{"compound": "rhombohedral Cs2Rb2HgSb2", "space_group": "R-3m", "method": "r2SCAN", "electron effective mass [m0]": 0.29}
{"compound": "monoclinic SrCaLa2Ag2Se6", "space_group": "Pm", "method": "HSE06", "theoretical lowest direct band-gap energy E_dir [eV]": 2.032}